AlH3(NMe3) adsorbed on bare Cu(111), coverage 1.14 per nm², reacted: split into AlC3H11N (on Cu) and H (on Cu), 1 Al-H bond opened by rev-vdW-DF2 (remark: the same calculation in r2SCAN+rVV10 missed its lab check; other products may be lower) => reactive adsorption energy relative to the gas-phase molecule (negative = exothermic) -1.55 eV
SiMeCl3 adsorbed on bare CoSi2(111), ending in a Si-Co-Si trilayer, coverage 0.91 per nm², reacted: split into SiCH3Cl2 (on Co and Si) and Cl (on Co and Si), 1 Si-Cl bond opened by rev-vdW-DF2 (remark: not checked against measurements; other products may be lower) => reactive adsorption energy relative to the gas-phase molecule (negative = exothermic) -1.17 eV
SiHCl3 adsorbed on fluorinated β-Ga2O3(010), with 2.9 terminal F and 8.7 bridging F per nm², coverage 0.73 per nm², reacted: split into SiHFCl2 (with F from the surface, on Ga) and Cl (on Ga), 1 Si-Cl bond opened by HSE06-D3//r2SCAN+rVV10 (remark: not checked against measurements; the surface is metastable, as it has a lower form; other products may be lower) => reactive adsorption energy relative to the gas-phase molecule (negative = exothermic) -1.60 eV
H₂O/4H-SiC(112̄0) (bare), coverage 0.93 per nm², reacted: split into OH (on Si) and H (on C), 1 O-H bond opened by r2SCAN+rVV10 (remark: this method missed its lab check; other products may be lower) => reactive adsorption energy relative to the gas-phase molecule (negative = exothermic) -3.48 eV
HF/hydroxylated m-HfO₂(1̄11), OH density 2.3 nm⁻² terminal and 2.3 nm⁻² bridging, coverage 0.76 per nm², reacted: split into F (on Hf) and H (on O), 1 F-H bond opened by RPBE-D3//r2SCAN+rVV10 (remark: not checked against measurements; other products may be lower) => reactive adsorption energy relative to the gas-phase molecule (negative = exothermic) -1.51 eV
otherwise bare InP(110) slab with adsorbed GaMe3, coverage 0.68 per nm², reacted: split into GaC2H6 (on P) and CH3 (on In), 1 Ga-C bond opened by rev-vdW-DF2//r2SCAN+rVV10 (remark: the same calculation in r2SCAN+rVV10 missed its lab check; other products may be lower) => reactive adsorption energy relative to the gas-phase molecule (negative = exothermic) -1.16 eV
HI adsorbed on a bare anatase TiO₂(101) slab, coverage 0.86 per nm², reacted: split into I (on Ti) and H (on O), 1 I-H bond opened by r2SCAN+rVV10 (remark: not checked against measurements; other products may be lower) => reactive adsorption energy relative to the gas-phase molecule (negative = exothermic) -1.09 eV
atomic O adsorbed on Co(0001), with a full layer of H in fcc hollows, coverage 1.19 per nm², reacted: OH (with H from the surface, on Co) by RPBE (remark: not checked against measurements; other products may be lower) => reactive adsorption energy relative to the gas-phase molecule (negative = exothermic) -4.42 eV
InMe3 adsorbed on Si(100)-(2×1), with one H on each dimer atom, coverage 0.85 per nm², reacted: split into InCH3 (on Si) and 2 × CH3 (on Si), 2 In-C bonds opened by RPBE-D3//r2SCAN+rVV10 (remark: not checked against measurements; other products may be lower) => reactive adsorption energy relative to the gas-phase molecule (negative = exothermic) -1.38 eV
adsorbed Cl₂ on an isolated S-deficient MoS₂ monolayer, one out of every 16 upper-face S atoms being absent, coverage 0.72 per nm², reacted: split into Cl (unbound) and Cl (on Mo), 1 Cl-Cl bond opened by r2SCAN+rVV10 (remark: not checked against measurements; other products may be lower) => reactive adsorption energy relative to the gas-phase molecule (negative = exothermic) -2.45 eV
PH3 adsorbed on bare NiSi(010), in the setting Pnma, whose b is the shortest axis, coverage 0.89 per nm², reacted: split into PH2 (on Si) and H (on Si), 1 P-H bond opened by rev-vdW-DF2 (remark: not checked against measurements; the thin slab distorts; the surface is metastable, as it has a lower form; other products may be lower) => reactive adsorption energy relative to the gas-phase molecule (negative = exothermic) -1.67 eV
SiMeCl3 adsorbed on hydroxylated monoclinic ZrO2(-111), with 4.5 bridging OH per nm², coverage 0.75 per nm², reacted: split into SiCH3Cl2 (on O and Zr) and Cl (on Zr), 1 Si-Cl bond opened by rev-vdW-DF2//r2SCAN+rVV10 (remark: not checked against measurements; other products may be lower) => reactive adsorption energy relative to the gas-phase molecule (negative = exothermic) -2.06 eV